optB86b-vdW gives AlGeS₃ in R-3 a layer exfoliation energy of 22.9 meV Å⁻². r2SCAN+U+rVV10 gives ordered W₀.₅Mo₀.₅O₃ in Pmn2₁ a calculated bandgap of 1.72 eV.